Calculated properties

| compound | space group | system | theory | remark | result |
|---|---|---|---|---|---|
| In2GeS4 | Pnma | n-type carriers | r2SCAN + spin-orbit coupling | The undoped crystal's own electrons and holes change the coefficient by 10 μV/K or more up to 10¹⁸ per cm³ at 900 K, and the second set's often at heavier doping and lower temperature too. Those values hang on the gap, and on giving electrons and holes the same relaxation time. r2SCAN usually makes a gap too narrow. HSE06 gives these bands a gap of 1.30 eV | Seebeck coefficient at 600 K (doping 1e+18 per cm³) -432 μV/K; Seebeck coefficient at 600 K (doping 1e+19 per cm³) -240 μV/K; Seebeck coefficient at 600 K (doping 1e+20 per cm³) -89 μV/K |
| Rb2SnCl6 | Fm-3m | - | r2SCAN+rVV10 | - | mean phonon frequency (Rb) 61 cm-1; mean phonon frequency (Sn) 161 cm-1; mean phonon frequency (Cl) 165 cm-1 |